DFT results

1. YTi2Ga2 in I4/mmm: DFT (r2SCAN) elastic constant (C11) 112 GPa, elastic constant (C12) 89.0 GPa, elastic constant (C13) 62.8 GPa, elastic constant (C33) 183 GPa, elastic constant (C44) 70.7 GPa, elastic constant (C66) 73.4 GPa
2. Ta₆NbPd in No. 65: DFT (r2SCAN) elastic constant (C44) 57.9 GPa, elastic constant (C55) 56.2 GPa, elastic constant (C66) 48.4 GPa
3. La₂Pd₄InSi₃ in No. 115: DFT (r2SCAN) elastic constant (C11) 175 GPa, elastic constant (C12) 75.3 GPa, elastic constant (C13) 107 GPa, elastic constant (C33) 158 GPa, elastic constant (C44) 53.7 GPa, elastic constant (C66) 32.2 GPa
4. Cs₃Al₂P₃ in No. 11: r²SCAN+rVV10 elastic constant (C11) 51.0 GPa, elastic constant (C12) 13.1 GPa, elastic constant (C13) 19.2 GPa, elastic constant (C22) 62.0 GPa, elastic constant (C23) 6.9 GPa, elastic constant (C33) 57.9 GPa
5. PdPt₆Zn₂ in No. 12: DFT (r2SCAN) elastic constant (C46) -12.5 GPa
6. Ga2Se2S in Imm2: r²SCAN+rVV10 elastic constant (C44) 28.9 GPa, elastic constant (C55) 30.0 GPa, elastic constant (C66) 11.8 GPa
7. Ca₃VN₃ in No. 63: DFT (r2SCAN) elastic constant (C11) 168 GPa, elastic constant (C12) 68.4 GPa, elastic constant (C13) 54.8 GPa, elastic constant (C22) 159 GPa, elastic constant (C23) 50.8 GPa, elastic constant (C33) 175 GPa
8. ZnV3O8 in Iba2: r²SCAN+U elastic constant (C44) 45.3 GPa, elastic constant (C55) 49.5 GPa, elastic constant (C66) 40.5 GPa
9. BiInF₆ in No. 148: DFT (r2SCAN) elastic constant (C15) -4.8 GPa
10. Cd(OH)Cl in No. 186: r²SCAN+rVV10 elastic constant (C11) 99.7 GPa, elastic constant (C12) 53.1 GPa, elastic constant (C13) 34.4 GPa, elastic constant (C33) 52.1 GPa, elastic constant (C44) 15.0 GPa
11. SrMg₂Cu in No. 63: DFT (r2SCAN) elastic constant (C44) 17.3 GPa, elastic constant (C55) 34.0 GPa, elastic constant (C66) 25.5 GPa
12. MnCoRhSb in F-43m: DFT (r2SCAN) elastic constant (C11) 235 GPa, elastic constant (C12) 142 GPa, elastic constant (C44) 93.5 GPa